First-principles data

According to r2SCAN+rVV10, the Ba1 Ni1 Si1(001) surface (Cmce) (thickness t = 11.3 Å) has an E_surf of 1.35 J/m2.
At the DFT (r2SCAN) level, the (11-20) surface of Zr2S3 (R-3) (12.3 Å film) shows a work function of 4.46 eV.
At the DFT (r2SCAN) level, Co5 Fe1 (P4/mmm) shows a density of states N(E) averaged over approximately E_F ± 0.2 eV of 0.625 states/eV per atom, a spin polarisation in the vicinity of the Fermi level of -60.70 % and a maximum site-projected spin moment of 2.892 Bohr magnetons.
At the DFT (r2SCAN) level, MgZn2HgSTe3 (Amm2) shows a calculated band gap of 0.50 eV.
At the EAM (force field) level, Au1 Pd8 (I4/mmm) shows an atomic volume of 15.0 Å³ per atom.
According to WC, F6 W1 Zn1 (R-3) has a density of states N(E) averaged over approximately E_F ± 0.4 eV of 0.991 states/eV per atom.
According to TM, an Y-for-Zr substitution in C15 ZrCo2 (Fd-3m) (substituted fraction x = 1/8) (remark: doubtful: it includes the strain energy of another functional's geometry) has a ΔE_sub of 0.75 eV.
According to DFT (PBEsol), a (100) film of RuAl8 (about 13 Å thick ({110} on the underlying cubic axes), with Co for the outermost Al) has a work function of 4.71 eV.